[a collision-limit estimate on ωB97M(2)//PBE0-D3(BJ)] gas-phase reaction Mo(OiPr)5 → Mo(OiPr)4 + OiPr (remark: not checked against measurements; a ground state's spin is unsure): log10 of an upper bound on the high-pressure rate constant in s⁻¹ (200 °C) = -15.7, log10 of an upper bound on the high-pressure rate constant in s⁻¹ (300 °C) = -9.4, log10 of an upper bound on the high-pressure rate constant in s⁻¹ (400 °C) = -4.9
[PBEsol ΔSCF on r2SCAN+rVV10 geometries] hydroxylated (0001) slab of wurtzite ZnO (bridging OH: 5.6 nm⁻²), surface Zn atom (bonded to 3 O, and to O of the adsorbate; 1.3 Å below the adsorbate-free surface's top heavy atom; Zn-O 1.96 to 1.98 Å, Zn-adsorbate O 2.06 Å) beside intact adsorbed acetic acid, coverage 0.92 per nm² (remark: the slab has an unscreened polarization field; the slab's own field lowers the top's lines by roughly 0.2 eV against the substrate's; its calibration, in a metal, may not carry over; at best metastable, as a reacted form is lower; a bond of the surface opens): core-level Zn 2p3/2 binding energy (from the vacuum level of the adsorbate-free surface, calibrated to one measured line) = 1024.44 eV
[r2SCAN meta-GGA] amorphous indium gallium zinc oxide with an atomic ratio of In:Ga:Zn = 2:1:1, H atom (of a hydroxyl; nearest O at 0.968 and 2.55 Å; its O has In at 2.24 Å (which has 5 O), In at 2.35 Å (6 O), In at 2.48 Å (4 O)) at interstitial H (charge -1; as a hydroxyl; nearest metals In at 2.7 Å, In at 2.8 Å, In at 2.9 Å, Ga at 2.9 Å and Ga at 2.9 Å) (remark: such values missed their lab check, which had only other elements; a learned potential made the glass; metals trap two of the electrons, and in HSE06 such forms are almost never as stable as charge +1; includes a lasting rearrangement of the glass): quadrupole coupling C_Q of ²H = 0.300 MHz, field-gradient asymmetry η = 0.05
[ωB97M(2)//ωB97M-V] gas-phase reaction La(OMe)3 + NH3 → La(NH2)(OMe)2 + MeOH (remark: not checked against measurements; the saddle lies below the separated products; the reactants first form a complex; the barrier from the reactants' complex may be much higher): activation enthalpy at 298 K (one step, from separated reactants) = -8.1 kJ/mol